Computed values

DD-PBE0 on HSE06 geometries gives a Cu-for-Si substitution in 3C-SiC [F-43m] (3C polytype, charge -2, spin 1/2, about C1 symmetry, nucleus: Cu with 4 C at 2.01 to 2.04 Å, part of the defect and with the most spin) (remark: transition-metal guests' couplings missed their lab check; the orbital term is left out, and may be large) an anisotropic part (A∥ − A_iso)/2 of the ⁶³Cu hyperfine interaction of -95.6 MHz.
DD-PBE0 on HSE06 geometries gives a pair made of a Zr-for-Hf substitution and Cu at an interstitial site in monoclinic HfO2 [P21/c] (charge +2, spin 1/2, about C1 symmetry, nucleus: Cu with 4 O at 1.90 to 1.91 Å and 2 Hf at 2.55 Å, part of the defect and with the most spin) (remark: transition-metal guests' couplings missed their lab check; the orbital term is left out, and may be large) an anisotropic part (A∥ − A_iso)/2 of the ⁶³Cu hyperfine interaction of -252 MHz.